DFT results

Calculations on Rh(Se2O5)(SeO4) in Cc with r2SCAN yield a NV (300 K) of 3.1e+20 cm^-3, a ΔE to next VB (same spin) of 0.10 eV and an energy distance to the opposite-spin VBM of 0.12 eV.
With r2SCAN+U+rVV10, we obtain for Cs₃LiCr₂Br₉ (cesium lithium chromium bromide) in P3̄m1, trigonal a NV (300 K) of 1e+20 cm^-3, a ΔE to next VB (same spin) of 0.99 eV and an energy distance to the opposite-spin VBM of 1.07 eV.
With r2SCAN+U+rVV10, we obtain for C₁₀H₂₄CoN₂O₁₆S₂ in P1̄, triclinic a NV (300 K) of 4.8e+20 cm^-3, a ΔE to next VB (same spin) of 0.15 eV and an energy distance to the opposite-spin VBM of 0.13 eV.
With r2SCAN+U, we obtain for CuNiRhF6 in P42nm a NV (300 K) of 8.9e+20 cm^-3, a ΔE to next VB (same spin) of 0.00 eV and an energy distance to the opposite-spin VBM of 0.66 eV.
With r2SCAN+U, we obtain for Cr₃MnO₂₄P₆ in P1, triclinic a NV (300 K) of 3.3e+20 cm^-3, a ΔE to next VB (same spin) of 0.01 eV and an energy distance to the opposite-spin VBM of 0.37 eV.
With r2SCAN+U, we obtain for Na2CaMnF6 in R3 a NV (300 K) of 2.8e+21 cm^-3 and a ΔE to next VB (same spin) of 0.00 eV.
Calculations on CsHgAl₂Cl₈ (cesium mercury aluminum chloride) in R3̄, rhombohedral with r2SCAN+rVV10 yield a NV (300 K) of 1.1e+21 cm^-3, a ΔE to next VB (same spin) of 2.05 eV and an energy distance to the opposite-spin VBM of 2.04 eV.
Calculations on C₁₃H₁₃CuN₃O₃ in P2₁, monoclinic with r2SCAN+rVV10 yield a NV (300 K) of 9.5e+19 cm^-3, a ΔE to next VB (same spin) of 0.11 eV and an energy distance to the opposite-spin VBM of 0.04 eV.